Relaxed structures from a DFT study of interstitial Zn at the perfect screw dislocation in Si (Fd-3m)

They can include metastable forms and reference structures, such as a clean host or a free molecule. Learned potentials proposed many of the starting structures, and made any amorphous part.

The defect in the dipole's cell (Si576Zn), relaxed in r2SCAN:
577
Lattice="20.3435 -18.8596 1.9249 19.8426 18.8596 -1.9245 0 0 15.3992" pbc="T T T"
Si 28.889 9.814 -0.962
Si 13.285 8.963 -0.687
Si 26.653 9.078 -0.737
Si 13.279 6.608 -0.623
Si 15.504 9.772 -0.55
Si 24.411 13.011 -0.578
Si 17.761 5.877 -0.458
Si 24.431 5.929 -0.539
Si 19.972 9.042 -0.492
Si 22.193 9.847 -0.536
Si 15.505 12.13 -0.519
Si 22.188 12.205 -0.485
Si 19.979 6.686 -0.448
Si 17.723 12.934 -0.444
Si 17.788 3.523 -0.315
Si 17.702 15.288 -0.314
Si 19.913 16.105 -0.293
Si 15.734 0.364 -0.024
Si 22.256 0.419 -0.029
Si 39.066 0.387 0.007
Si 19.854 18.457 -0.047
Si 13.57 -0.452 0.051
Si 5.598 0.441 0.08
Si 24.647 -3.501 0.409
Si 13.504 -2.811 0.361
Si 28.829 0.513 0.377
Si 5.487 2.786 0.358
Si 34.523 3.471 0.382
Si 32.302 2.649 0.497
Si 11.319 -3.702 0.643
Si 26.872 -2.697 0.561
Si 7.718 3.509 0.609
Si 11.306 -6.021 0.716
Si 7.71 5.883 0.705
Si 29.146 -6.673 0.847
Si 30.01 6.662 0.834
Si 29.145 -9.036 0.922
Si 30.018 9.023 0.913
Si 9.054 -6.687 1.04
Si 9.926 9.015 0.975
Si 27.762 5.981 1.148
Si 9.925 6.651 1.053
Si 31.364 -5.91 1.186
Si 27.741 3.652 1.232
Si 12.163 9.756 1.194
Si 25.543 9.854 1.234
Si 31.355 -3.537 1.284
Si 14.409 5.843 1.349
Si 25.544 12.217 1.298
Si 6.764 -2.664 1.377
Si 12.203 2.678 1.353
Si 16.631 6.646 1.442
Si 23.321 6.707 1.402
Si 16.625 9.002 1.391
Si 23.317 9.065 1.37
Si 18.846 9.807 1.433
Si 14.381 12.911 1.394
Si 4.545 -3.486 1.498
Si 33.585 -2.806 1.53
Si 25.553 2.79 1.528
Si 14.424 3.486 1.496
Si 21.1 5.907 1.484
Si 18.839 12.162 1.475
Si 21.056 12.969 1.463
Si 10.286 -0.549 1.604
Si 18.912 2.737 1.645
Si 21.123 3.551 1.622
Si 21.029 15.323 1.603
Si 33.489 -0.463 1.816
Si 23.337 -0.383 1.933
Si 2.2 0.417 1.905
Si 12.405 0.354 1.886
Si 18.974 0.387 1.921
Si 25.504 0.437 1.861
Si 35.709 0.358 1.909
Si 16.772 -0.432 1.964
Si 6.677 -0.339 2.027
Si 19.159 -16.121 2.177
Si 21.37 -15.305 2.2
Si 21.277 -3.54 2.217
Si 16.83 -2.785 2.191
Si 21.347 -12.95 2.331
Si 19.087 -6.701 2.34
Si 14.618 -3.59 2.292
Si 23.488 -2.725 2.268
Si 35.655 2.703 2.257
Si 4.361 3.575 2.284
Si 16.879 -12.22 2.368
Si 23.566 -12.148 2.409
Si 16.873 -9.862 2.421
Si 23.566 -9.79 2.443
Si 19.095 -9.057 2.381
Si 14.63 -5.946 2.42
Si 21.306 -5.894 2.354
Si 14.654 -13.025 2.456
Si 25.791 -6.628 2.521
Si 10.155 -2.773 2.511
Si 31.148 3.471 2.546
Si 12.41 -9.094 2.618
Si 25.785 -8.983 2.581
Si 12.415 -6.745 2.628
Si 28.045 -3.5 2.596
Si 28.03 -5.866 2.712
Si 8.813 2.868 2.656
Si 31.147 5.839 2.684
Si 28.797 0.517 2.894
Si 8.711 0.562 2.932
Si 28.892 9.826 2.893
Si 7.934 -5.867 3.032
Si 11.058 5.849 3.046
Si 32.511 -6.754 3.11
Si 28.903 2.839 3.074
Si 26.662 6.71 3.135
Si 26.662 9.07 3.132
Si 7.947 -3.498 3.153
Si 30.254 -2.777 3.225
Si 11.061 3.483 3.186
Si 13.284 6.632 3.233
Si 13.279 8.993 3.168
Si 24.438 5.93 3.323
Si 15.504 9.78 3.3
Si 22.191 9.838 3.31
Si 15.499 12.136 3.331
Si 24.408 13.001 3.261
Si 34.713 -3.593 3.448
Si 17.755 5.87 3.39
Si 19.975 6.679 3.399
Si 19.969 9.035 3.356
Si 22.187 12.196 3.361
Si 17.717 12.941 3.407
Si 3.396 -2.717 3.48
Si 15.563 2.698 3.479
Si 17.779 3.514 3.531
Si 24.452 3.576 3.456
Si 17.695 15.297 3.539
Si 36.926 -2.786 3.55
Si 22.242 2.767 3.567
Si 19.906 16.109 3.562
Si 26.756 -0.351 3.748
Si 3.243 -0.377 3.819
Si 36.882 -0.432 3.783
Si 15.602 0.356 3.838
Si 22.29 0.418 3.845
Si 39.087 0.385 3.833
Si 19.835 18.459 3.828
Si 13.378 -0.459 3.935
Si 20.1 -0.402 3.867
Si 5.408 0.437 3.898
Si 32.505 0.354 3.855
Si 22.495 -16.093 4.099
Si 18.03 -15.345 4.134
Si 17.951 -3.57 4.131
Si 20.162 -2.754 4.112
Si 13.49 -2.804 4.21
Si 30.401 -0.575 4.164
Si 5.473 2.796 4.21
Si 34.521 3.487 4.244
Si 18.005 -12.988 4.272
Si 24.687 -12.931 4.336
Si 20.226 -12.18 4.265
Si 20.219 -9.823 4.308
Si 15.754 -6.728 4.332
Si 22.437 -6.66 4.303
Si 17.972 -5.925 4.259
Si 24.636 -3.491 4.254
Si 13.535 -12.246 4.429
Si 15.755 -9.085 4.362
Si 22.442 -9.018 4.353
Si 24.659 -5.853 4.402
Si 26.857 -2.676 4.376
Si 32.3 2.679 4.379
Si 26.91 -12.15 4.509
Si 13.536 -9.892 4.496
Si 26.911 -9.795 4.523
Si 11.258 -3.527 4.458
Si 7.658 3.685 4.496
Si 11.265 -5.902 4.552
Si 7.669 6.004 4.572
Si 29.149 -6.689 4.7
Si 30.019 6.65 4.677
Si 29.14 -9.046 4.771
Si 9.93 9.024 4.827
Si 30.019 9.014 4.757
Si 9.05 -6.67 4.897
Si 9.922 6.666 4.899
Si 31.403 -6.029 5.021
Si 27.8 5.891 5.017
Si 31.415 -3.712 5.093
Si 27.809 3.521 5.109
Si 12.161 9.77 5.07
Si 25.532 9.869 5.078
Si 25.531 12.225 5.148
Si 6.773 -2.696 5.197
Si 12.214 2.649 5.23
Si 14.408 5.831 5.196
Si 16.626 9 5.239
Si 23.312 9.067 5.221
Si 4.552 -3.502 5.336
Si 14.433 3.469 5.35
Si 21.096 5.908 5.333
Si 16.63 6.641 5.292
Si 23.314 6.71 5.252
Si 18.848 9.807 5.28
Si 18.843 12.164 5.321
Si 14.384 12.913 5.254
Si 21.063 12.973 5.309
Si 33.598 -2.813 5.378
Si 25.582 2.784 5.381
Si 21.04 15.33 5.448
Si 8.691 0.532 5.453
Si 18.907 2.737 5.489
Si 21.117 3.553 5.468
Si 33.672 -0.453 5.689
Si 6.573 -0.372 5.731
Si 18.972 0.386 5.741
Si 25.672 0.439 5.683
Si 16.781 -0.434 5.764
Si 23.452 -0.373 5.78
Si 2.198 0.417 5.803
Si 35.836 0.361 5.766
Si 12.3 0.324 5.88
Si 19.165 -16.124 6.02
Si 21.377 -15.313 6.045
Si 16.826 -2.784 6.031
Si 14.615 -3.594 6.137
Si 21.289 -3.53 6.071
Si 23.505 -2.716 6.125
Si 35.678 2.701 6.099
Si 4.358 3.575 6.14
Si 21.353 -12.957 6.179
Si 16.882 -12.212 6.222
Si 19.099 -9.05 6.234
Si 19.092 -6.694 6.194
Si 21.312 -5.886 6.206
Si 14.661 -13.016 6.318
Si 23.572 -12.154 6.258
Si 16.877 -9.855 6.274
Si 23.565 -9.798 6.292
Si 14.631 -5.949 6.26
Si 12.407 -9.09 6.44
Si 25.792 -9.016 6.425
Si 12.408 -6.733 6.429
Si 25.786 -6.654 6.364
Si 28.011 -3.506 6.416
Si 8.822 2.755 6.363
Si 31.131 3.483 6.422
Si 10.164 -2.883 6.504
Si 31.138 5.852 6.543
Si 28.012 -5.871 6.552
Si 30.392 -0.594 6.641
Si 28.89 9.815 6.736
Si 10.266 -0.578 6.783
Si 7.918 -5.863 6.889
Si 30.261 -2.896 6.936
Si 11.042 5.845 6.889
Si 26.652 6.726 6.946
Si 32.508 -6.737 7.005
Si 7.917 -3.498 7.031
Si 28.921 2.769 7.049
Si 11.029 3.478 7.008
Si 13.285 8.962 7.013
Si 26.655 9.076 6.959
Si 13.279 6.608 7.077
Si 15.504 9.772 7.15
Si 24.41 13.015 7.116
Si 17.762 5.877 7.241
Si 24.437 5.93 7.166
Si 19.979 6.685 7.25
Si 19.972 9.041 7.206
Si 22.193 9.847 7.161
Si 15.505 12.13 7.181
Si 22.188 12.206 7.213
Si 34.712 -3.593 7.302
Si 3.414 -2.716 7.32
Si 15.581 2.706 7.337
Si 24.451 3.575 7.298
Si 17.723 12.934 7.255
Si 36.922 -2.784 7.411
Si 22.239 2.769 7.409
Si 17.791 3.523 7.384
Si 17.703 15.289 7.386
Si 19.913 16.106 7.407
Si 32.403 0.318 7.565
Si 3.373 -0.374 7.677
Si 20.084 -0.401 7.699
Si 26.685 -0.364 7.717
Si 36.879 -0.434 7.68
Si 15.735 0.364 7.676
Si 22.292 0.417 7.658
Si 39.066 0.387 7.707
Si 19.854 18.457 7.653
Si 13.57 -0.452 7.751
Si 5.598 0.442 7.779
Si 28.817 0.547 7.908
Si 22.489 -16.09 7.959
Si 18.043 -15.338 7.979
Si 17.944 -3.563 7.978
Si 20.156 -2.752 7.958
Si 18.013 -12.984 8.12
Si 20.231 -12.178 8.112
Si 17.966 -5.92 8.108
Si 24.648 -3.5 8.106
Si 13.505 -2.811 8.061
Si 5.486 2.786 8.057
Si 34.527 3.47 8.08
Si 24.689 -12.929 8.196
Si 20.223 -9.822 8.156
Si 15.752 -9.081 8.213
Si 22.444 -9.018 8.201
Si 15.747 -6.724 8.183
Si 22.439 -6.661 8.153
Si 24.662 -5.86 8.248
Si 26.871 -2.691 8.248
Si 32.311 2.645 8.2
Si 13.526 -12.229 8.281
Si 13.524 -9.865 8.344
Si 11.319 -3.702 8.343
Si 7.718 3.509 8.309
Si 26.904 -12.129 8.407
Si 26.908 -9.778 8.401
Si 11.307 -6.021 8.415
Si 7.71 5.884 8.405
Si 29.145 -6.672 8.545
Si 30.015 6.671 8.534
Si 29.144 -9.036 8.623
Si 30.021 9.03 8.613
Si 9.055 -6.686 8.739
Si 9.926 9.015 8.675
Si 9.925 6.651 8.753
Si 31.366 -5.917 8.883
Si 27.751 3.682 8.93
Si 27.764 6.005 8.857
Si 12.163 9.756 8.894
Si 25.538 9.866 8.923
Si 31.366 -3.548 8.969
Si 14.409 5.844 9.048
Si 25.542 12.225 8.991
Si 6.764 -2.663 9.075
Si 12.204 2.678 9.052
Si 16.631 6.646 9.141
Si 23.318 6.712 9.1
Si 16.626 9.002 9.091
Si 23.316 9.07 9.068
Si 18.846 9.807 9.132
Si 14.382 12.911 9.094
Si 4.544 -3.482 9.194
Si 33.589 -2.805 9.229
Si 25.566 2.808 9.233
Si 14.425 3.486 9.195
Si 21.1 5.907 9.182
Si 18.839 12.163 9.174
Si 21.056 12.97 9.162
Si 10.286 -0.549 9.303
Si 18.916 2.738 9.343
Si 21.127 3.551 9.321
Si 21.029 15.323 9.303
Si 33.487 -0.459 9.505
Si 23.356 -0.374 9.642
Si 2.2 0.418 9.604
Si 12.405 0.354 9.585
Si 18.985 0.388 9.613
Si 35.71 0.358 9.609
Si 25.526 0.454 9.553
Si 16.78 -0.431 9.66
Si 6.677 -0.339 9.726
Si 19.159 -16.121 9.876
Si 21.37 -15.304 9.899
Si 21.282 -3.535 9.917
Si 16.832 -2.783 9.89
Si 21.348 -12.949 10.031
Si 19.09 -6.698 10.04
Si 14.62 -3.588 9.991
Si 23.495 -2.718 9.967
Si 35.659 2.703 9.956
Si 4.362 3.576 9.984
Si 16.882 -12.219 10.069
Si 23.566 -12.147 10.109
Si 16.876 -9.861 10.121
Si 23.565 -9.789 10.142
Si 19.097 -9.055 10.081
Si 14.632 -5.943 10.119
Si 21.309 -5.89 10.053
Si 14.658 -13.026 10.157
Si 25.789 -6.626 10.22
Si 10.155 -2.773 10.21
Si 31.156 3.478 10.238
Si 12.414 -9.09 10.317
Si 25.785 -8.982 10.282
Si 12.417 -6.741 10.327
Si 28.038 -3.494 10.294
Si 28.026 -5.864 10.408
Si 28.834 0.535 10.436
Si 8.813 2.868 10.356
Si 31.148 5.846 10.385
Si 8.711 0.562 10.631
Si 28.891 9.832 10.592
Si 7.935 -5.865 10.73
Si 11.059 5.849 10.746
Si 32.512 -6.755 10.81
Si 28.91 2.861 10.774
Si 26.643 6.753 10.819
Si 26.652 9.099 10.823
Si 7.947 -3.497 10.851
Si 30.26 -2.807 10.912
Si 11.061 3.483 10.885
Si 13.284 6.633 10.933
Si 13.279 8.994 10.869
Si 24.434 5.941 11.022
Si 15.505 9.78 11
Si 22.19 9.841 11.009
Si 15.499 12.136 11.031
Si 24.408 13.001 10.96
Si 34.715 -3.593 11.147
Si 17.755 5.87 11.089
Si 19.974 6.679 11.097
Si 19.969 9.035 11.054
Si 22.187 12.198 11.06
Si 17.718 12.941 11.107
Si 3.396 -2.717 11.179
Si 15.564 2.698 11.177
Si 17.779 3.514 11.229
Si 24.453 3.587 11.16
Si 17.695 15.297 11.24
Si 36.927 -2.786 11.251
Si 22.243 2.775 11.271
Si 19.906 16.108 11.262
Si 3.243 -0.377 11.519
Si 36.883 -0.432 11.482
Si 26.774 -0.338 11.458
Si 15.605 0.356 11.534
Si 22.291 0.424 11.546
Si 39.088 0.385 11.533
Si 19.836 18.458 11.528
Si 13.38 -0.459 11.633
Si 20.102 -0.399 11.565
Si 5.408 0.437 11.598
Si 32.521 0.367 11.551
Si 22.495 -16.092 11.799
Si 18.033 -15.344 11.834
Si 17.953 -3.568 11.83
Si 20.164 -2.752 11.812
Si 30.423 -0.585 11.799
Si 13.491 -2.802 11.909
Si 5.473 2.795 11.909
Si 34.525 3.49 11.942
Si 18.007 -12.987 11.973
Si 24.688 -12.93 12.036
Si 20.228 -12.178 11.966
Si 20.221 -9.82 12.008
Si 15.755 -6.726 12.032
Si 22.439 -6.654 12.004
Si 17.973 -5.923 11.959
Si 24.639 -3.477 11.956
Si 13.537 -12.244 12.128
Si 15.757 -9.083 12.062
Si 22.444 -9.014 12.053
Si 24.662 -5.843 12.102
Si 26.865 -2.667 12.082
Si 32.303 2.685 12.073
Si 26.91 -12.15 12.208
Si 13.538 -9.889 12.196
Si 26.911 -9.795 12.222
Si 11.259 -3.525 12.157
Si 7.658 3.685 12.195
Si 11.266 -5.899 12.251
Si 7.67 6.004 12.271
Si 29.148 -6.686 12.398
Si 30.013 6.658 12.374
Si 29.14 -9.044 12.469
Si 9.93 9.025 12.526
Si 30.02 9.019 12.455
Si 9.051 -6.665 12.597
Si 9.922 6.667 12.598
Si 31.403 -6.029 12.72
Si 27.777 5.948 12.691
Si 31.418 -3.711 12.795
Si 27.801 3.587 12.807
Si 12.161 9.772 12.77
Si 25.529 9.875 12.781
Si 6.773 -2.696 12.897
Si 12.214 2.649 12.93
Si 14.409 5.831 12.896
Si 16.626 9 12.939
Si 23.31 9.072 12.92
Si 25.53 12.228 12.85
Si 4.551 -3.502 13.035
Si 14.433 3.469 13.049
Si 21.093 5.91 13.032
Si 16.63 6.641 12.992
Si 23.31 6.716 12.951
Si 18.848 9.807 12.98
Si 18.843 12.164 13.02
Si 14.384 12.912 12.953
Si 21.063 12.972 13.01
Si 33.599 -2.814 13.077
Zn 28.457 0.806 13.093
Si 25.584 2.792 13.081
Si 21.04 15.329 13.148
Si 8.691 0.532 13.152
Si 18.903 2.738 13.189
Si 21.112 3.555 13.169
Si 33.675 -0.456 13.386
Si 6.573 -0.372 13.431
Si 18.967 0.387 13.438
Si 25.639 0.436 13.391
Si 16.778 -0.434 13.462
Si 23.415 -0.367 13.502
Si 2.199 0.415 13.504
Si 35.837 0.362 13.465
Si 12.301 0.324 13.579
Si 19.166 -16.124 13.721
Si 21.377 -15.313 13.745
Si 16.825 -2.784 13.73
Si 14.615 -3.593 13.836
Si 21.289 -3.529 13.772
Si 23.503 -2.711 13.829
Si 35.676 2.702 13.8
Si 4.358 3.574 13.84
Si 21.353 -12.957 13.879
Si 16.883 -12.211 13.922
Si 19.099 -9.05 13.933
Si 19.092 -6.694 13.894
Si 21.312 -5.886 13.906
Si 14.66 -13.014 14.018
Si 23.572 -12.154 13.958
Si 16.877 -9.854 13.973
Si 23.565 -9.798 13.991
Si 14.631 -5.948 13.96
Si 12.407 -9.087 14.138
Si 25.792 -9.016 14.125
Si 12.408 -6.73 14.129
Si 25.785 -6.654 14.064
Si 28.005 -3.509 14.124
Si 8.822 2.754 14.062
Si 31.124 3.472 14.11
Si 10.164 -2.882 14.204
Si 31.124 5.843 14.24
Si 28.011 -5.874 14.253
Si 30.397 -0.606 14.387
Si 10.267 -0.577 14.482
Si 7.918 -5.862 14.59
Si 30.253 -2.91 14.635
Si 11.042 5.845 14.588
Si 26.645 6.731 14.648
Si 32.506 -6.734 14.707
Si 7.917 -3.497 14.731
Si 28.912 2.747 14.726
Si 11.03 3.477 14.707
Si 34.71 -3.593 15.003
Si 3.415 -2.719 15.022
Si 15.579 2.705 15.037
Si 24.442 3.574 14.994
Si 36.921 -2.783 15.111
Si 22.23 2.769 15.109
Si 32.424 0.325 15.265
Si 3.374 -0.375 15.377
Si 20.059 -0.402 15.404
Si 26.683 -0.372 15.429
Si 36.878 -0.434 15.38
Si 22.49 -16.091 15.659
Si 18.042 -15.338 15.68
Si 17.941 -3.566 15.677
Si 20.152 -2.753 15.658
Si 18.013 -12.984 15.82
Si 20.231 -12.178 15.811
Si 17.963 -5.922 15.808
Si 24.69 -12.93 15.895
Si 20.223 -9.823 15.856
Si 15.748 -9.084 15.913
Si 22.444 -9.018 15.901
Si 15.744 -6.726 15.883
Si 22.438 -6.662 15.853
Si 24.662 -5.861 15.949
Si 13.517 -12.234 15.98
Si 13.519 -9.869 16.043
Si 26.905 -12.129 16.106
Si 26.908 -9.779 16.1
